DFT results

Within rev-vdW-DF2//r²SCAN+rVV10, the reaction C3H3N2* + H* → imidazole at a full inhibitor layer of imidazole (bound by imidazole + OH* → C3H3N2* + H2O; 3.3 per nm²) on amorphous HfO₂ with 6.7×10¹⁴ OH/cm² (1.19 nm² of surface per supercell) (remark: r2SCAN+rVV10 missed its lab check on layers' densities and losses; one patch of a glass that a learned potential made) is found to have an activation energy of 0.10 eV.
Within transition-state theory on optB88-vdW//r²SCAN+rVV10, the reaction MoCl5 → MoCl4* + Cl* at a full inhibitor layer of (dimethylamino)trimethylsilane (bound by SiMe3(NMe2) → SiC5H14N* + ½ H2; 2.2 per nm²) on Ru (101̄0), bare (0.92 nm² surface unit cell, gas-phase pressure of 10 Pa) (remark: not checked against measurements; its electronic state is in doubt; r2SCAN+rVV10's magnetism here may be an artefact; with estimated vibrations) is found to have an Arrhenius parameter Ea for the rate constant from the adsorbed state at 400 °C of 0.44 eV, a log10(k/s⁻¹) from the adsorbed state at 400 °C of 9.9, a log10 kr (reverse reaction, kr in s⁻¹) at 400 °C of 12.8 and a log10(r_fwd / s⁻¹) per site at 400 °C, reverse reaction neglected of 4.1.
Within transition-state theory on HSE06-D3(BJ)//r²SCAN+rVV10, the reaction O-H* + TiI4 → O-TiI3* + HI at a full inhibitor layer of (dimethylamino)trimethylsilane (bound by SiMe3(NMe2) + H* → SiC3H9* + C2H7N; 2.8 per nm²) on amorphous SiO2 with 4.1 OH per nm² (1.45 nm² cell, gas at 10 Pa) (remark: not checked against measurements; one patch of a glass that a learned potential made; the slab has a lower form; with estimated vibrations) is found to have a log10 of the site-normalized net reaction rate in s⁻¹ at 250 °C, with competing channels neglected of -17.6, a log10 of the site-normalized net reaction rate in s⁻¹ at 400 °C, with competing channels neglected of -14.1 and a log10 of the site-normalized net reaction rate in s⁻¹ at 550 °C, with competing channels neglected of -11.9.
Within r²SCAN+rVV10, tetrakis(dimethylamido)hafnium adsorbed on a full inhibitor layer of butyltrihydroxysilane (bound by Si(nBu)(OH)3 → SiC4H11O3* + ½ H2; 5.4 per nm²), less one molecule per cell, on bare Cu(111) (1.48 nm² cell) (remark: the reference layer relaxed to a lower form) is found to have a minimum Hf(molecule)–H(inhibitor) distance of 3.25 angstrom, a vertical position of the precursor's Hf atom relative to the topmost non-hydrogen atom of the unperturbed layer, positive above of 3.2 angstrom and a Bader net charge of the adsorbate of 0.02 e.
The reaction SiH2(NEt2)2 → SiH2(NEt2)* + NEt2* (SiH2(NEt2)2 = bis(diethylamino)silane) at a full inhibitor layer of butanethiol (bound by BuSH → C4H9S* + ½ H2; 6.1 per nm²) on W (110), bare (1.48 nm² surface unit cell, gas-phase pressure of 10 Pa) was studied in transition-state theory on r²SCAN+rVV10 (remark: not checked against measurements; from a constrained structure, not a true saddle; the inhibitors move aside, over an unknown barrier; with estimated vibrations), where its Arrhenius parameter Ea for the rate constant from the adsorbed state at 250 °C equals 8.46 eV, its log10 of the pre-exponential factor for the reaction from the adsorbed state in s⁻¹ at 250 °C equals 12.2, its log10(k/s⁻¹) from the adsorbed state at 250 °C equals -69.2 and its log10 of the reaction probability at 250 °C equals -84.7.
Within transition-state theory on rev-vdW-DF2//r²SCAN+rVV10, HfCl4 adsorbed on a full inhibitor layer of bis(dimethylamino)dimethylsilane (bound by SiMe2(NMe2)2 + H* → SiC4H12N* + C2H7N; 2.0 per nm²), less one molecule per cell, on amorphous MoO3 with 4.1 OH per nm² (a model of molybdenum's native oxide) (1.46 nm² cell, gas at 10 Pa) (remark: not checked against measurements; one patch of a glass that a learned potential made; with estimated vibrations) is found to have a log10 of the equilibrium fractional coverage by the intact molecule at 250 °C, ignoring reactions of -3.9.
The reaction [C4H9S]* + ZrCl4 → Cl* + [C4H9S]ZrCl3 at a full inhibitor layer of butanethiol (bound by BuSH → C4H9S* + ½ H2; 5.6 per nm²) on clean TiN(100) surface (1.78 nm² surface unit cell, gas-phase pressure of 10 Pa) was studied in transition-state theory on optB88-vdW//r²SCAN+rVV10 (remark: not checked against measurements; from a constrained structure, not a true saddle; in the adsorbed product the ligand only bridges to the surface; other bonds change too; the reference layer relaxed to a lower form; the top may be a constrained point on the way into the layer; with estimated vibrations), where its log10 of the site-normalized net reaction rate in s⁻¹ at 150 °C, with competing channels neglected equals -30.5, its log10 of the site-normalized net reaction rate in s⁻¹ at 250 °C, with competing channels neglected equals -24.9 and its log10 of the site-normalized net reaction rate in s⁻¹ at 350 °C, with competing channels neglected equals -21.1.
Within transition-state theory on rev-vdW-DF2//r²SCAN+rVV10, MoCl5 adsorbed on a full inhibitor layer of butanethiol (bound by BuSH + NH2* → C4H9S* + NH3; 3.4 per nm²), less one molecule per cell, on 2×1 reconstruction of Si(100) with one NH₂ and one H coadsorbed on each dimer and NH₂ at the same end of every dimer in a row (1.18 nm² of surface per supercell) (remark: not checked against measurements; with estimated vibrations) is found to have an Arrhenius parameter Ea of molecular desorption at 400 °C of 1.00 eV, a log10 of the molecular desorption rate constant in s⁻¹ at 250 °C of 8.0, a log10 of the molecular desorption rate constant in s⁻¹ at 400 °C of 10.2 and a log10 of the molecular desorption rate constant in s⁻¹ at 550 °C of 11.5.
Within optB88-vdW//r²SCAN+rVV10, the reaction SiMe2(NMe2)2 → C6H17N2Si* + H* (by C-H scission, with the H going to the surface's N; SiMe2(NMe2)2 = bis(dimethylamino)dimethylsilane) on bare cubic-phase TaN(100) with a distortion (1.54 nm² of surface per supercell) (remark: not checked against measurements; a structure isn't fully relaxed; its electronic state is in doubt; the ideal slab's distortion is peculiar to this cell) is found to have a ΔEr for forming the adsorbed products from the non-interacting reactants of -1.83 eV.
Within r²SCAN+rVV10, the reaction Ru(PhEt)(Et-chd) → Ru(PhEt)* + Et-chd (Ru(PhEt)(Et-chd) = (1-ethyl-1,4-cyclohexadiene)(ethylbenzene)ruthenium) on amorphous InGaZnO₄ with 6.9×10¹⁴ OH/cm² (1.16 nm² of surface per supercell) (remark: this method missed its lab check on barriers; a lower path may exist; crowded by its periodic images; one patch of a glass that a learned potential made; the saddle may be that of another motion; the slab has a lower form) is found to have an energy barrier with respect to the adsorbed state of 1.62 eV.
Within optB88-vdW//r²SCAN+rVV10, the reaction C3H9Si* + H2 → C3H10Si + H* at a full inhibitor layer of (diethylamino)trimethylsilane (bound by SiMe3(NEt2) → C4H10N* + SiC3H9*; 1.3 per nm²) on bare Mo(110) (1.54 nm² cell) (remark: r2SCAN+rVV10 missed its lab check on layers' densities and losses) is found to have an overall reaction energy, separated reactants to separated products of 0.57 eV.